Computed values

formula & space group & system & theory & remark & distance between the Sn-O neighbours that the load stretches most (at 25% tensile strain) [Å] & distance between the Sn-O neighbours that the load stretches most (at 27.5% tensile strain) [Å] & distance between the Sn-O neighbours that the load stretches most (at 30% tensile strain) [Å] & distance between the Sn-O neighbours that the load stretches most (at 32.5% tensile strain) [Å] & distance between the Sn-O neighbours that the load stretches most (at 35% tensile strain) [Å] \\
\hline
SnO2 & P42/mnm & rutile-type structure, in tension along [100], other stresses relaxed & DFT-r2SCAN & past the first instability in r2SCAN & 2.323 & 2.367 & 2.413 & 2.459 & 2.509 \\